* C$_7$H$_5$NO$_3$S in P2$_1$/c, #14: r2SCAN+rVV10 shifted to the HSE06 gap E$_{onset}$ (direct absorption, α = 1/μm) 4.67 eV, theoretical blueshift of the absorption onset from the bandgap 0.06 eV, E$_{onset}$ (direct absorption, α = 10/μm) 4.74 eV, α$_{direct}$ at λ = 589 nm 0.00 per μm, maximum theoretical PV efficiency for a 0.5-micrometer-thick absorber (direct absorption only) 0.0 %